## hexagonal PbInTi₄N₂ in P6̄m2, hexagonal, under biaxial strain of -2.4% in the (0001) plane
r2SCAN-L results
electronic density of states near the Fermi level (within about 0.2 eV): 0.679 states/eV per atom
E_strained − E_unstrained: 9.355 meV/atom
⟨σ_∥⟩ (tension positive): -2.559 GPa